Simulation summary

formula  case  method  remark  result
clean (0001) face of Al₂O₃ in the alpha phase  C atom (bonded to H, 2 C and Zr) of intact adsorbed ZrCp(NMe2)3, at a coverage of 0.73/nm²  r2SCAN+rVV10  partly dissociated, with a bond stretched by over 18%; at best metastable, as a reacted form is lower  C–H bond length 1.09 angstrom; smallest bond length d(C–C) 1.42 angstrom; length of the longest carbon–carbon bond 1.46 angstrom; C–Zr bond length 2.56 angstrom; height z (z = 0 at the top heavy atom of the adsorbate-free surface) 3.2 angstrom
half-monolayer (2×1) phase of O in triply coordinated sites on Mo(110)  C atom (bonded to 2 H, C and S) of intact adsorbed EtSH, at a coverage of 0.89/nm²  r2SCAN+rVV10  at best metastable, as a reacted form is lower  C–H bond length 1.09 angstrom; carbon–carbon bond length 1.51 angstrom; C–S bond length 1.83 angstrom; height z (z = 0 at the top heavy atom of the adsorbate-free surface) 2.3 angstrom